At the PBEsol level, NaBrF2 (space group P63/mmc) shows an atomic volume of 18.3 Å3/atom.

According to MACE-MPA-0+D3(BJ) (machine-learned potential), tetragonal ordered K2Sr2As0.5P0.5Bi (space group I4mm, #107) has a lowest zone-centre optic mode frequency (negative when imaginary) of 23.10 cm⁻¹.